Relaxed structures from a DFT study of these cases:
- the reaction Ti* + F* + HCOOH(g) → Ti(HCOO)* + HF(g) at a top Ti atom (originally bonded to 4 O and 2 F) on fluorinated anatase TiO2(101), with 10.3 F per nm²
- the reaction Ti(HCOO)* + 3 F* → Ti vacancy + TiF3(HCOO)(g) at a top Ti atom (originally bonded to 4 O and 2 F) on fluorinated anatase TiO2(101), with 10.3 F per nm²
- the reaction Ti* + 4 F* → Ti vacancy + TiF4(g) at a top Ti atom (originally bonded to 4 O and 2 F) on fluorinated anatase TiO2(101), with 10.3 F per nm²
- the reaction Ti* + 4 F* + HCOOH(g) → Ti vacancy + TiF3(HCOO)(g) + HF(g) at a top Ti atom (originally bonded to 4 O and 2 F) on fluorinated anatase TiO2(101), with 10.3 F per nm²
- a top Ti atom (originally bonded to 4 O and 2 F) carrying 1 HCOO (the surface has 1 F fewer) on fluorinated anatase TiO2(101), with 10.3 F per nm²

They can include metastable forms and reference structures, such as a clean host or a free molecule. Learned potentials proposed many of the starting structures, and made any amorphous part.

A slab (1 C, 23 F, 1 H, 86 O and 48 Ti atoms), relaxed in r2SCAN+rVV10 with the first 42 atoms held:
159
Lattice="11.3252 0 0 0 10.2475 0 0 0 35" pbc="T T F"
F 3.767 3.546 6.002
F 7.538 3.544 6.002
F 11.314 3.545 6
F 1.879 8.669 6.002
F 5.65 8.667 6.001
F 9.429 8.669 6.001
F 3.764 1.224 7.089
F 7.542 1.224 7.09
F 11.317 1.224 7.089
F 1.877 6.347 7.089
F 5.652 6.347 7.089
F 9.429 6.348 7.089
Ti 3.766 3.128 7.697
Ti 7.542 3.128 7.697
Ti 11.317 3.127 7.695
Ti 1.878 8.25 7.697
Ti 5.652 8.25 7.696
Ti 9.428 8.251 7.696
O 1.878 3.411 7.979
O 5.653 3.412 7.981
O 9.428 3.411 7.98
O 3.765 8.535 7.982
O 7.541 8.535 7.98
O 11.316 8.536 7.98
O 3.765 4.921 8.495
O 7.541 4.921 8.493
O 11.316 4.92 8.493
O 1.878 10.044 8.495
O 5.653 10.044 8.493
O 9.428 10.045 8.494
Ti 3.766 0.142 8.724
Ti 7.541 0.141 8.724
Ti 11.317 0.142 8.724
Ti 1.879 5.265 8.725
Ti 5.654 5.265 8.725
Ti 9.43 5.266 8.725
O 3.767 1.957 9.402
O 7.542 1.957 9.403
O 11.316 1.958 9.403
O 1.879 7.081 9.402
O 5.655 7.081 9.403
O 9.43 7.081 9.403
O 1.878 4.925 10.568
O 5.653 4.926 10.568
O 9.429 4.926 10.568
O 3.766 10.05 10.568
O 7.54 10.049 10.567
O 11.316 10.05 10.568
Ti 3.766 1.679 11.264
Ti 7.541 1.679 11.263
Ti 11.316 1.679 11.264
Ti 1.879 6.802 11.265
Ti 5.654 6.802 11.264
Ti 9.429 6.802 11.264
O 1.879 2.028 11.464
O 5.653 2.027 11.464
O 9.429 2.027 11.464
O 3.766 7.151 11.464
O 7.541 7.151 11.464
O 11.316 7.151 11.464
O 3.766 3.505 12.032
O 7.541 3.504 12.029
O 11.316 3.504 12.031
O 1.879 8.628 12.031
O 5.653 8.628 12.032
O 9.429 8.628 12.032
Ti 1.879 3.855 12.223
Ti 5.654 3.856 12.224
Ti 9.428 3.855 12.223
Ti 3.766 8.98 12.222
Ti 7.541 8.978 12.223
Ti 11.316 8.98 12.222
O 3.765 0.591 12.906
O 7.54 0.591 12.905
O 11.318 0.591 12.905
O 1.879 5.715 12.906
O 5.655 5.715 12.906
O 9.428 5.716 12.906
O 1.878 3.561 14.098
O 5.655 3.561 14.096
O 9.428 3.561 14.095
O 3.766 8.684 14.097
O 7.541 8.683 14.098
O 11.316 8.685 14.096
Ti 3.766 0.294 14.773
Ti 7.542 0.296 14.772
Ti 11.317 0.295 14.773
Ti 1.879 5.418 14.774
Ti 5.653 5.417 14.775
Ti 9.429 5.417 14.773
O 1.879 0.648 14.972
O 5.653 0.648 14.971
O 9.429 0.648 14.968
O 3.766 5.773 14.97
O 7.541 5.773 14.974
O 11.316 5.774 14.969
O 3.765 2.122 15.544
O 7.541 2.122 15.543
O 11.317 2.122 15.544
O 1.879 7.246 15.544
O 5.653 7.245 15.548
O 9.429 7.245 15.549
Ti 3.765 7.59 15.75
Ti 11.316 7.59 15.749
Ti 1.879 2.466 15.752
Ti 5.653 2.464 15.752
Ti 9.429 2.465 15.751
Ti 7.541 7.589 15.753
O 1.878 4.356 16.431
O 5.648 4.353 16.427
O 9.434 4.352 16.425
O 3.766 9.478 16.43
O 7.542 9.481 16.428
O 11.316 9.479 16.428
O 1.879 2.202 17.614
O 5.653 2.2 17.612
O 9.428 2.199 17.61
O 3.762 7.325 17.614
O 7.538 7.331 17.619
O 11.324 7.327 17.613
Ti 1.878 4.046 18.263
Ti 5.658 4.046 18.26
Ti 9.421 4.05 18.258
Ti 3.766 9.171 18.262
Ti 7.542 9.178 18.258
Ti 11.317 9.174 18.261
O 3.764 4.388 18.506
O 7.54 4.377 18.492
O 11.317 4.384 18.506
O 1.879 9.511 18.506
O 5.654 9.512 18.504
O 9.429 9.515 18.501
O 3.766 0.761 19.041
O 7.541 0.764 19.039
O 11.317 0.762 19.04
O 5.653 5.883 19.037
O 9.429 5.888 19.01
O 1.876 5.881 19.055
Ti 1.88 1.048 19.332
Ti 5.654 1.049 19.331
Ti 9.43 1.052 19.328
Ti 3.767 6.17 19.325
Ti 7.539 6.178 19.33
Ti 11.312 6.171 19.317
F 1.88 2.951 19.912
F 5.649 2.951 19.909
F 9.431 2.954 19.907
F 3.771 8.079 19.909
F 7.548 8.092 19.915
F 11.308 8.081 19.906
F 1.878 0.625 21.025
F 5.658 0.619 21.024
F 9.427 0.62 21.021
F 3.787 5.763 21.025
F 11.258 5.772 21.021
O 7.579 5.738 21.061
C 7.852 5.935 22.382
H 8.019 7 22.601
O 7.89 5.045 23.165

A slab (1 C, 23 F, 1 H, 86 O and 48 Ti atoms), relaxed in r2SCAN+rVV10 with the first 42 atoms held:
159
Lattice="11.3252 0 0 0 10.2475 0 0 0 35" pbc="T T F"
F 3.767 3.546 6.002
F 7.538 3.544 6.002
F 11.314 3.545 6
F 1.879 8.669 6.002
F 5.65 8.667 6.001
F 9.429 8.669 6.001
F 3.764 1.224 7.089
F 7.542 1.224 7.09
F 11.317 1.224 7.089
F 1.877 6.347 7.089
F 5.652 6.347 7.089
F 9.429 6.348 7.089
Ti 3.766 3.128 7.697
Ti 7.542 3.128 7.697
Ti 11.317 3.127 7.695
Ti 1.878 8.25 7.697
Ti 5.652 8.25 7.696
Ti 9.428 8.251 7.696
O 1.878 3.411 7.979
O 5.653 3.412 7.981
O 9.428 3.411 7.98
O 3.765 8.535 7.982
O 7.541 8.535 7.98
O 11.316 8.536 7.98
O 3.765 4.921 8.495
O 7.541 4.921 8.493
O 11.316 4.92 8.493
O 1.878 10.044 8.495
O 5.653 10.044 8.493
O 9.428 10.045 8.494
Ti 3.766 0.142 8.724
Ti 7.541 0.141 8.724
Ti 11.317 0.142 8.724
Ti 1.879 5.265 8.725
Ti 5.654 5.265 8.725
Ti 9.43 5.266 8.725
O 3.767 1.957 9.402
O 7.542 1.957 9.403
O 11.316 1.958 9.403
O 1.879 7.081 9.402
O 5.655 7.081 9.403
O 9.43 7.081 9.403
O 1.878 4.926 10.567
O 5.654 4.926 10.568
O 9.429 4.926 10.567
O 3.766 10.05 10.567
O 7.54 10.048 10.567
O 11.315 10.049 10.567
Ti 3.767 1.679 11.264
Ti 7.542 1.676 11.264
Ti 11.317 1.678 11.264
Ti 1.878 6.803 11.265
Ti 5.654 6.803 11.265
Ti 9.427 6.803 11.265
O 1.879 2.028 11.464
O 5.655 2.026 11.465
O 9.429 2.027 11.465
O 3.766 7.151 11.463
O 7.541 7.151 11.463
O 11.315 7.151 11.465
O 3.767 3.505 12.03
O 7.542 3.504 12.029
O 11.316 3.504 12.031
O 1.878 8.628 12.032
O 5.653 8.628 12.031
O 9.428 8.628 12.032
Ti 1.879 3.856 12.222
Ti 5.656 3.856 12.221
Ti 9.429 3.856 12.221
Ti 3.766 8.98 12.22
Ti 7.54 8.98 12.226
Ti 11.315 8.979 12.223
O 3.767 0.591 12.904
O 7.544 0.587 12.906
O 11.32 0.591 12.905
O 1.878 5.716 12.904
O 5.655 5.716 12.906
O 9.424 5.716 12.906
O 1.88 3.562 14.096
O 5.658 3.561 14.094
O 9.428 3.562 14.095
O 3.766 8.684 14.095
O 7.538 8.678 14.1
O 11.31 8.684 14.097
Ti 3.768 0.295 14.772
Ti 7.544 0.291 14.778
Ti 11.32 0.293 14.773
Ti 1.876 5.42 14.773
Ti 5.654 5.42 14.774
Ti 9.424 5.422 14.775
O 5.656 0.646 14.97
O 9.433 0.649 14.968
O 1.881 0.651 14.968
O 3.765 5.778 14.965
O 7.539 5.774 14.98
O 11.313 5.778 14.965
O 3.769 2.122 15.542
O 7.544 2.121 15.542
O 11.319 2.123 15.544
O 1.876 7.247 15.547
O 5.653 7.246 15.554
O 9.423 7.245 15.559
Ti 5.657 2.466 15.745
Ti 9.433 2.468 15.742
Ti 3.763 7.592 15.747
Ti 1.882 2.468 15.75
Ti 7.538 7.597 15.764
Ti 11.314 7.59 15.754
O 1.877 4.358 16.426
O 5.641 4.351 16.422
O 9.438 4.355 16.423
O 0.002 9.479 16.43
O 3.764 9.48 16.425
O 7.556 9.479 16.427
O 1.884 2.205 17.611
O 5.663 2.197 17.608
O 9.431 2.201 17.609
O 3.759 7.33 17.611
O 7.524 7.338 17.641
O 11.31 7.326 17.615
Ti 1.874 4.052 18.26
Ti 5.657 4.053 18.257
Ti 9.425 4.056 18.258
Ti 0.003 9.164 18.261
Ti 3.77 9.171 18.258
Ti 7.55 9.176 18.274
O 3.762 4.384 18.504
O 7.542 4.375 18.476
O 11.318 4.392 18.503
O 1.886 9.514 18.507
O 5.655 9.525 18.482
O 9.445 9.52 18.501
O 0.002 0.767 19.038
O 3.771 0.766 19.041
O 1.878 5.888 19.04
O 5.65 5.881 19.013
O 7.55 0.752 19.052
O 9.428 5.872 19.055
Ti 1.885 1.054 19.331
Ti 5.654 1.057 19.306
Ti 9.45 1.066 19.302
Ti 3.762 6.169 19.319
Ti 7.536 6.168 19.342
Ti 11.311 6.17 19.352
F 1.875 2.956 19.909
F 5.653 2.954 19.904
F 9.433 2.965 19.902
F 0.018 8.073 19.911
F 3.793 8.082 19.905
O 7.586 8.081 20.001
F 1.888 0.632 21.025
F 5.678 0.61 21.009
F 9.429 0.656 21.01
F 7.456 5.643 21.008
F 0.014 5.723 21.034
F 3.784 5.763 21.018
C 8.027 8.451 21.272
H 7.421 9.271 21.675
O 8.94 7.91 21.793

A slab (1 C, 23 F, 1 H, 86 O and 48 Ti atoms), relaxed in r2SCAN+rVV10 with the first 42 atoms held:
159
Lattice="11.3252 0 0 0 10.2475 0 0 0 35" pbc="T T F"
F 3.767 3.546 6.002
F 7.538 3.544 6.002
F 11.314 3.545 6
F 1.879 8.669 6.002
F 5.65 8.667 6.001
F 9.429 8.669 6.001
F 3.764 1.224 7.089
F 7.542 1.224 7.09
F 11.317 1.224 7.089
F 1.877 6.347 7.089
F 5.652 6.347 7.089
F 9.429 6.348 7.089
Ti 3.766 3.128 7.697
Ti 7.542 3.128 7.697
Ti 11.317 3.127 7.695
Ti 1.878 8.25 7.697
Ti 5.652 8.25 7.696
Ti 9.428 8.251 7.696
O 1.878 3.411 7.979
O 5.653 3.412 7.981
O 9.428 3.411 7.98
O 3.765 8.535 7.982
O 7.541 8.535 7.98
O 11.316 8.536 7.98
O 3.765 4.921 8.495
O 7.541 4.921 8.493
O 11.316 4.92 8.493
O 1.878 10.044 8.495
O 5.653 10.044 8.493
O 9.428 10.045 8.494
Ti 3.766 0.142 8.724
Ti 7.541 0.141 8.724
Ti 11.317 0.142 8.724
Ti 1.879 5.265 8.725
Ti 5.654 5.265 8.725
Ti 9.43 5.266 8.725
O 3.767 1.957 9.402
O 7.542 1.957 9.403
O 11.316 1.958 9.403
O 1.879 7.081 9.402
O 5.655 7.081 9.403
O 9.43 7.081 9.403
O 1.877 4.926 10.568
O 5.651 4.926 10.568
O 9.427 4.926 10.566
O 7.544 10.05 10.568
O 11.318 10.049 10.569
O 3.768 10.05 10.568
Ti 3.765 1.68 11.264
Ti 7.537 1.675 11.261
Ti 11.315 1.678 11.264
Ti 1.881 6.804 11.266
Ti 5.656 6.804 11.264
Ti 9.431 6.804 11.263
O 1.877 2.027 11.464
O 5.652 2.028 11.465
O 9.426 2.025 11.464
O 3.768 7.153 11.463
O 7.544 7.152 11.463
O 11.319 7.154 11.464
O 3.764 3.505 12.032
O 7.538 3.504 12.028
O 11.315 3.504 12.028
O 1.881 8.629 12.034
O 5.656 8.629 12.03
O 9.432 8.628 12.036
Ti 1.877 3.856 12.221
Ti 5.653 3.858 12.224
Ti 9.425 3.852 12.217
Ti 3.77 8.981 12.223
Ti 7.544 8.975 12.233
Ti 11.319 8.981 12.224
O 3.76 0.592 12.906
O 7.532 0.589 12.908
O 11.31 0.593 12.908
O 1.883 5.716 12.903
O 5.663 5.719 12.905
O 9.433 5.715 12.902
O 1.871 3.564 14.098
O 5.649 3.567 14.097
O 9.423 3.559 14.089
O 0.001 8.688 14.103
O 3.779 8.685 14.096
O 7.544 8.68 14.102
Ti 3.76 0.299 14.774
Ti 7.529 0.291 14.77
Ti 11.31 0.294 14.776
Ti 1.884 5.424 14.773
Ti 5.659 5.426 14.776
Ti 9.436 5.421 14.766
O 5.646 0.647 14.981
O 9.42 0.648 14.968
O 1.87 0.657 14.969
O 3.771 5.788 14.958
O 7.549 5.773 14.976
O 11.324 5.778 14.965
O 3.76 2.124 15.548
O 7.533 2.124 15.536
O 11.309 2.123 15.549
O 9.437 7.246 15.54
O 1.882 7.248 15.556
O 5.663 7.246 15.569
Ti 1.87 2.473 15.749
Ti 9.419 2.464 15.739
Ti 5.647 2.477 15.753
Ti 3.773 7.597 15.751
Ti 7.555 7.577 15.781
Ti 11.322 7.593 15.755
O 1.9 4.365 16.426
O 5.653 4.368 16.424
O 9.453 4.352 16.412
O 3.721 9.481 16.42
O 7.535 9.471 16.431
O 11.289 9.481 16.44
O 1.865 2.219 17.616
O 5.662 2.228 17.61
O 9.404 2.203 17.609
O 3.774 7.339 17.619
O 7.597 7.32 17.642
O 11.312 7.326 17.62
Ti 9.427 4.05 18.24
Ti 1.903 4.069 18.26
Ti 5.702 4.092 18.266
Ti 3.741 9.187 18.256
Ti 7.504 9.177 18.253
Ti 11.289 9.171 18.272
O 5.618 9.572 18.426
O 0.008 4.409 18.488
O 3.791 4.428 18.497
O 7.567 4.43 18.463
O 1.854 9.519 18.512
O 9.395 9.485 18.558
O 3.736 0.78 19.037
O 7.522 0.766 19.039
O 11.286 0.766 19.024
O 9.435 5.881 19.035
O 1.897 5.903 19.053
O 5.696 5.911 19.072
Ti 1.849 1.064 19.316
Ti 5.623 1.077 19.299
Ti 9.397 1.054 19.326
Ti 0.051 6.172 19.329
Ti 3.837 6.192 19.326
Ti 7.643 6.214 19.458
F 1.894 2.977 19.904
F 5.631 2.97 19.892
F 9.442 2.974 19.899
F 3.792 8.111 19.906
F 7.231 8.099 19.885
F 11.321 8.071 19.921
F 5.634 0.637 20.996
F 1.834 0.663 21.018
F 9.406 0.682 21.035
O 7.26 4.942 21.034
F 11.321 5.711 21.02
F 3.788 5.795 21.032
O 8.532 6.656 21.33
C 7.998 5.627 21.809
H 8.156 5.323 22.849

A slab (1 C, 23 F, 1 H, 86 O and 48 Ti atoms), relaxed in r2SCAN+rVV10 with the first 42 atoms held:
159
Lattice="11.3252 0 0 0 10.2475 0 0 0 35" pbc="T T F"
F 3.767 3.546 6.002
F 7.538 3.544 6.002
F 11.314 3.545 6
F 1.879 8.669 6.002
F 5.65 8.667 6.001
F 9.429 8.669 6.001
F 3.764 1.224 7.089
F 7.542 1.224 7.09
F 11.317 1.224 7.089
F 1.877 6.347 7.089
F 5.652 6.347 7.089
F 9.429 6.348 7.089
Ti 3.766 3.128 7.697
Ti 7.542 3.128 7.697
Ti 11.317 3.127 7.695
Ti 1.878 8.25 7.697
Ti 5.652 8.25 7.696
Ti 9.428 8.251 7.696
O 1.878 3.411 7.979
O 5.653 3.412 7.981
O 9.428 3.411 7.98
O 3.765 8.535 7.982
O 7.541 8.535 7.98
O 11.316 8.536 7.98
O 3.765 4.921 8.495
O 7.541 4.921 8.493
O 11.316 4.92 8.493
O 1.878 10.044 8.495
O 5.653 10.044 8.493
O 9.428 10.045 8.494
Ti 3.766 0.142 8.724
Ti 7.541 0.141 8.724
Ti 11.317 0.142 8.724
Ti 1.879 5.265 8.725
Ti 5.654 5.265 8.725
Ti 9.43 5.266 8.725
O 3.767 1.957 9.402
O 7.542 1.957 9.403
O 11.316 1.958 9.403
O 1.879 7.081 9.402
O 5.655 7.081 9.403
O 9.43 7.081 9.403
O 1.878 4.926 10.566
O 5.653 4.928 10.567
O 9.429 4.927 10.567
O 3.768 10.049 10.567
O 7.541 10.047 10.57
O 11.314 10.049 10.568
Ti 3.766 1.678 11.264
Ti 7.541 1.673 11.265
Ti 11.316 1.677 11.264
Ti 1.878 6.805 11.265
Ti 5.656 6.804 11.264
Ti 9.426 6.804 11.264
O 1.878 2.026 11.463
O 5.654 2.023 11.466
O 9.428 2.023 11.466
O 3.768 7.153 11.463
O 7.542 7.155 11.462
O 11.315 7.153 11.463
O 3.767 3.504 12.027
O 7.541 3.503 12.021
O 11.315 3.504 12.028
O 1.879 8.629 12.032
O 5.655 8.629 12.038
O 9.427 8.628 12.038
Ti 1.878 3.856 12.217
Ti 5.656 3.854 12.219
Ti 9.427 3.854 12.219
Ti 3.767 8.979 12.223
Ti 7.541 8.983 12.233
Ti 11.315 8.979 12.224
O 3.763 0.59 12.906
O 7.541 0.587 12.912
O 11.318 0.59 12.907
O 1.879 5.717 12.9
O 5.663 5.716 12.904
O 9.421 5.716 12.904
O 1.878 3.565 14.09
O 5.661 3.56 14.089
O 9.42 3.56 14.09
O 3.768 8.682 14.097
O 7.541 8.68 14.114
O 11.316 8.682 14.098
Ti 3.765 0.29 14.774
Ti 7.541 0.289 14.787
Ti 11.315 0.29 14.774
Ti 1.879 5.428 14.769
Ti 5.659 5.423 14.77
Ti 9.425 5.421 14.771
O 1.878 0.643 14.976
O 5.653 0.644 14.97
O 9.429 0.644 14.971
O 3.769 5.784 14.955
O 7.542 5.776 14.99
O 11.314 5.783 14.956
O 3.765 2.122 15.532
O 7.541 2.121 15.543
O 11.316 2.123 15.532
O 1.879 7.247 15.55
O 5.66 7.244 15.566
O 9.424 7.244 15.563
Ti 1.878 2.47 15.734
Ti 5.651 2.464 15.74
Ti 9.431 2.464 15.743
Ti 3.77 7.589 15.754
Ti 7.544 7.603 15.778
Ti 11.316 7.588 15.755
O 5.628 4.349 16.41
O 9.455 4.348 16.413
O 1.879 4.364 16.418
O 3.774 9.475 16.429
O 11.303 9.474 16.431
O 7.542 9.487 16.455
O 1.877 2.213 17.595
O 5.653 2.196 17.606
O 9.429 2.196 17.609
O 3.764 7.322 17.614
O 11.318 7.32 17.615
O 7.548 7.348 17.659
Ti 1.879 4.046 18.248
Ti 9.428 4.049 18.245
Ti 5.655 4.052 18.243
Ti 3.764 9.177 18.264
Ti 7.54 9.184 18.306
Ti 11.315 9.174 18.266
O 7.542 4.373 18.427
O 3.76 4.385 18.498
O 11.322 4.386 18.498
O 1.877 9.487 18.514
O 5.655 9.525 18.533
O 9.424 9.516 18.548
O 0.003 0.774 18.97
O 3.749 0.775 18.971
O 1.88 5.886 19.046
O 5.653 5.869 19.019
O 9.43 5.871 19.03
O 7.541 0.764 19.115
Ti 1.875 1.051 19.306
Ti 5.639 1.074 19.321
Ti 9.439 1.07 19.333
Ti 7.543 6.143 19.316
Ti 3.765 6.168 19.314
Ti 11.319 6.167 19.319
F 1.877 2.95 19.897
F 5.681 2.986 19.893
F 9.4 2.984 19.896
F 3.792 8.08 19.908
F 11.298 8.076 19.91
O 7.501 8.014 20.032
F 1.876 0.626 20.999
F 5.434 0.73 21.017
F 9.656 0.735 21.027
F 7.54 5.571 20.985
F 3.797 5.769 21.018
F 11.302 5.761 21.02
C 7.44 8.376 21.368
O 7.542 9.501 21.725
H 7.289 7.499 22.006

A molecule (1 C, 3 F, 1 H, 2 O and 1 Ti atoms), relaxed in r2SCAN+rVV10:
8
pbc="F F F"
Ti 0.822 -0.444 0.048
F 1.957 0.576 0.897
F 1.33 -0.852 -1.571
F 0.95 -1.971 0.9
O -1.148 -0.411 0.528
C -1.306 0.703 -0.075
O -0.31 1.225 -0.628
H -2.295 1.175 -0.099
